Calculated properties

compound	space group	case	theory	average DOS within approximately ±0.2 eV of the Fermi level [states/eV per atom]	spin polarisation near the Fermi level [%]	maximum spin magnetic moment on a single atom [μ_B]
FePt4	I4/m	(100) surface, 12.2 Å film	r2SCAN	0.982	-27.91	3.591